Simulation summary

YSc2Pd3 (P4/mmm), (101) surface, 9.4 Å film
functional: HSE06
remark: doubtful: it includes the strain energy of another functional's geometry
γ_surf: 1.5 J/m^2

NbV4W5 (P4/mmm), (110) surface, 8.7 Å film
functional: r²SCAN+SOC
remark: doubtful: it includes the strain energy of another functional's geometry
γ_surf: 3.0 J/m^2

CsAgCl₂ (P4/nmm, #129), (100) face, slab thickness = 5.0 Å
functional: r2SCAN
γ_surf: 0.2 J/m^2

ordered Ba₀.₈Ca₀.₂Te (R3̄m, #166), (112̄0) face, slab thickness = 9.6 Å
functional: PET-OMat-S (machine-learned potential)
γ_surf: 0.4 J/m^2

Mn3Co (P63/mmc), (0001) surface, 3.9 Å film
functional: LDA
remark: doubtful: it includes the strain energy of another functional's geometry
γ_surf: 3.2 J/m^2

HfAuAg (P4/nmm, #129), (100) face, slab thickness = 5.1 Å
functional: TM
remark: doubtful: it includes the strain energy of another functional's geometry
γ_surf: 2.0 J/m^2

LaRhPdGa₂ (P4/nmm, #129), (100) face, slab thickness = 4.3 Å
functional: PBEsol
γ_surf: 1.2 J/m^2

Co₄Pd₃ (Immm, #71), (100) face, slab thickness = 3.9 Å
functional: PET-OMat-S (machine-learned potential)
γ_surf: 1.9 J/m^2

Hf₂ZrIrN (Cmcm, #63), (110) face, slab thickness = 9.3 Å
functional: HSE06
remark: doubtful: it includes the strain energy of another functional's geometry
γ_surf: 2.3 J/m^2

NbRu₃ (I4/mmm, #139), (100) face, slab thickness = 7.7 Å
functional: r²SCAN+SOC
remark: doubtful: it includes the strain energy of another functional's geometry
γ_surf: 2.9 J/m^2

Fe₂CoPd₃ (P4/mmm, #123), (110) face, slab thickness = 11.2 Å
functional: SevenNet-l3i5 (machine-learned potential)
γ_surf: 1.9 J/m^2

Pb₂Cd₂SnSe₅ (R3̄m, #166), (010) face, slab thickness = 8.4 Å
functional: PBEsol
γ_surf: 0.3 J/m^2